{"compound": "amorphous SiO2 with 4.1 OH per nm²", "system": "etch step (*O)2SiF2 + HF(g) + HF(g) → (*O)SiF3 + *OH + HF(g) (HF breaking the Si-O back bond, with a second HF as the proton's relay; once the site has reacted with 1 HF), at a site where one Si atom starts bonded to F at 1.57, F at 1.58, O at 1.59, O at 1.61 Å, 1.45 nm² cell", "method": "transition-state theory on HSE06-D3(BJ)//r2SCAN+rVV10", "remark": "r2SCAN+rVV10 missed its lab check on barriers; one patch of a glass that a learned potential made; one site of one small amorphous model; the surface is metastable, as it has a lower form", "base-10 logarithm of the forward rate constant in s⁻¹ at 25 °C, with the adsorbed state as the initial state": -9.9, "base-10 logarithm of the forward rate constant in s⁻¹ at 250 °C, with the adsorbed state as the initial state": -0.9, "base-10 logarithm of the forward rate constant in s⁻¹ at 600 °C, with the adsorbed state as the initial state": 3.8}